Computed values

HfZrTi2O8 (I-4) by MACE-MPA-0 (machine-learned potential) → E$_f$ -3.39 eV per atom
Ga5Al2PAs6 (Cm), Te substituting for As (site 5 of 6), 1 in 18 by PBEsol → length of lattice vector a 6.949 Å, cell parameter along the b axis 4.035 Å, c-axis lattice parameter 22.94 Å, ⟨d⟩ from the doped site to its 4 NNs 2.681 Å, change in average atomic volume 2.237 %
In$_2$SeS (R3m, rhombohedral) by PET-OMAD-S+D3(BJ) (machine-learned potential) (remark: without LO-TO splitting) → highest phonon wavenumber at q = 0 (without LO–TO splitting) 269 1/cm
titanium chromium molybdenum nitride Ti$_3$CrMo$_2$N$_6$ (P-6, hexagonal) by AM05 → theoretical band gap E$_g$ 0.00 eV